[G0W0@ωB97X-D3(BJ)//ωB97X-D3(BJ)] gaseous TaMeCl3, name: trichloro(methyl)tantalum (remark: not checked against measurements): binding energy of occupied level 7 counted down from the HOMO, degenerate levels counted once = 13.4 eV, binding energy of occupied level 8 counted down from the HOMO, degenerate levels counted once = 14.3 eV, binding energy of occupied level 9 counted down from the HOMO, degenerate levels counted once = 14.6 eV, binding energy of occupied level 10 counted down from the HOMO, degenerate levels counted once = 22.3 eV, binding energy of occupied level 11 counted down from the HOMO, degenerate levels counted once = 24.9 eV
[G0W0@ωB97X-D3(BJ)//ωB97X-D3(BJ)] gaseous Hf(OEt)2, name: diethoxohafnium (remark: not checked against measurements): binding energy of occupied level 7 counted down from the HOMO, degenerate levels counted once = 14.5 eV, binding energy of occupied level 8 counted down from the HOMO, degenerate levels counted once = 14.7 eV, binding energy of occupied level 9 counted down from the HOMO, degenerate levels counted once = 15.5 eV, binding energy of occupied level 10 counted down from the HOMO, degenerate levels counted once = 16.2 eV, binding energy of occupied level 11 counted down from the HOMO, degenerate levels counted once = 16.3 eV, binding energy of occupied level 12 counted down from the HOMO, degenerate levels counted once = 20.3 eV
[G0W0@ωB97X-D3(BJ)//ωB97X-D3(BJ)] gaseous Ru(allyl)Cl(CO)2, name: (allyl)dicarbonylchlororuthenium (remark: not checked against measurements): binding energy of occupied level 7 counted down from the HOMO, degenerate levels counted once = 12.2 eV, binding energy of occupied level 8 counted down from the HOMO, degenerate levels counted once = 14.1 eV, binding energy of occupied level 9 counted down from the HOMO, degenerate levels counted once = 15.5 eV, binding energy of occupied level 10 counted down from the HOMO, degenerate levels counted once = 16.0 eV, binding energy of occupied level 11 counted down from the HOMO, degenerate levels counted once = 16.4 eV, binding energy of occupied level 12 counted down from the HOMO, degenerate levels counted once = 17.1 eV
[G0W0@ωB97X-D3(BJ)//ωB97X-D3(BJ)] gaseous PCl5, name: phosphorus pentachloride: binding energy of occupied level 7 counted down from the HOMO, degenerate levels counted once = 14.2 eV, binding energy of occupied level 8 counted down from the HOMO, degenerate levels counted once = 16.2 eV, binding energy of occupied level 9 counted down from the HOMO, degenerate levels counted once = 16.6 eV
[G0W0@ωB97X-D3(BJ)//ωB97X-D3(BJ)] gaseous GeMe3(SiCl3), name: trimethyl(trichlorosilyl)germane: binding energy of occupied level 7 counted down from the HOMO, degenerate levels counted once = 14.1 eV, binding energy of occupied level 8 counted down from the HOMO, degenerate levels counted once = 14.5 eV, binding energy of occupied level 9 counted down from the HOMO, degenerate levels counted once = 14.6 eV, binding energy of occupied level 10 counted down from the HOMO, degenerate levels counted once = 14.9 eV, binding energy of occupied level 11 counted down from the HOMO, degenerate levels counted once = 16.2 eV, binding energy of occupied level 12 counted down from the HOMO, degenerate levels counted once = 17.8 eV
[G0W0@ωB97X-D3(BJ)//ωB97X-D3(BJ)] gaseous SbCl4, name: antimony tetrachloride (remark: not checked against measurements): binding energy of occupied level 7 counted down from the HOMO, degenerate levels counted once = 14.0 eV, binding energy of occupied level 8 counted down from the HOMO, degenerate levels counted once = 14.5 eV, binding energy of occupied level 9 counted down from the HOMO, degenerate levels counted once = 14.9 eV, binding energy of occupied level 10 counted down from the HOMO, degenerate levels counted once = 18.9 eV, binding energy of occupied level 11 counted down from the HOMO, degenerate levels counted once = 25.0 eV, binding energy of occupied level 12 counted down from the HOMO, degenerate levels counted once = 25.6 eV
[G0W0@ωB97X-D3(BJ)//ωB97X-D3(BJ)] gaseous GeEtCl2, name: dichloro(ethyl)germanium (remark: not checked against measurements): binding energy of occupied level 7 counted down from the HOMO, degenerate levels counted once = 12.8 eV, binding energy of occupied level 8 counted down from the HOMO, degenerate levels counted once = 13.1 eV, binding energy of occupied level 9 counted down from the HOMO, degenerate levels counted once = 13.2 eV, binding energy of occupied level 10 counted down from the HOMO, degenerate levels counted once = 13.6 eV, binding energy of occupied level 11 counted down from the HOMO, degenerate levels counted once = 13.9 eV, binding energy of occupied level 12 counted down from the HOMO, degenerate levels counted once = 15.1 eV
[G0W0@ωB97X-D3(BJ)//ωB97X-D3(BJ)] gaseous AlCl(NEt2), name: chloro(diethylamido)aluminium (remark: not checked against measurements): binding energy of occupied level 7 counted down from the HOMO, degenerate levels counted once = 12.4 eV, binding energy of occupied level 8 counted down from the HOMO, degenerate levels counted once = 12.8 eV, binding energy of occupied level 9 counted down from the HOMO, degenerate levels counted once = 13.3 eV, binding energy of occupied level 10 counted down from the HOMO, degenerate levels counted once = 13.7 eV, binding energy of occupied level 11 counted down from the HOMO, degenerate levels counted once = 14.1 eV, binding energy of occupied level 12 counted down from the HOMO, degenerate levels counted once = 14.6 eV
[G0W0@ωB97X-D3(BJ)//ωB97X-D3(BJ)] gaseous AsH2(OtBu), name: (tert-butoxy)arsine: binding energy of occupied level 7 counted down from the HOMO, degenerate levels counted once = 13.3 eV, binding energy of occupied level 8 counted down from the HOMO, degenerate levels counted once = 13.5 eV, binding energy of occupied level 9 counted down from the HOMO, degenerate levels counted once = 14.2 eV, binding energy of occupied level 10 counted down from the HOMO, degenerate levels counted once = 14.4 eV, binding energy of occupied level 11 counted down from the HOMO, degenerate levels counted once = 15.5 eV, binding energy of occupied level 12 counted down from the HOMO, degenerate levels counted once = 16.2 eV
[G0W0@ωB97X-D3(BJ)//ωB97X-D3(BJ)] gaseous Mo(O2CH)3, name: tris(formato)molybdenum (remark: not checked against measurements): binding energy of occupied level 7 counted down from the HOMO, degenerate levels counted once = 13.4 eV, binding energy of occupied level 8 counted down from the HOMO, degenerate levels counted once = 15.6 eV, binding energy of occupied level 9 counted down from the HOMO, degenerate levels counted once = 16.0 eV, binding energy of occupied level 10 counted down from the HOMO, degenerate levels counted once = 16.6 eV, binding energy of occupied level 11 counted down from the HOMO, degenerate levels counted once = 17.0 eV, binding energy of occupied level 12 counted down from the HOMO, degenerate levels counted once = 17.6 eV
[G0W0@ωB97X-D3(BJ)//ωB97X-D3(BJ)] gaseous SnHF2, name: difluorohydridotin (remark: not checked against measurements): binding energy of occupied level 7 counted down from the HOMO, degenerate levels counted once = 15.0 eV, binding energy of occupied level 8 counted down from the HOMO, degenerate levels counted once = 15.2 eV, binding energy of occupied level 9 counted down from the HOMO, degenerate levels counted once = 15.4 eV, binding energy of occupied level 10 counted down from the HOMO, degenerate levels counted once = 17.6 eV, binding energy of occupied level 11 counted down from the HOMO, degenerate levels counted once = 18.1 eV, binding energy of occupied level 12 counted down from the HOMO, degenerate levels counted once = 35.4 eV
[G0W0@ωB97X-D3(BJ)//ωB97X-D3(BJ)] gaseous AsMe2(NEt2), name: (diethylamino)dimethylarsine: binding energy of occupied level 7 counted down from the HOMO, degenerate levels counted once = 13.1 eV, binding energy of occupied level 8 counted down from the HOMO, degenerate levels counted once = 13.9 eV, binding energy of occupied level 9 counted down from the HOMO, degenerate levels counted once = 14.4 eV, binding energy of occupied level 10 counted down from the HOMO, degenerate levels counted once = 14.4 eV, binding energy of occupied level 11 counted down from the HOMO, degenerate levels counted once = 14.8 eV, binding energy of occupied level 12 counted down from the HOMO, degenerate levels counted once = 15.9 eV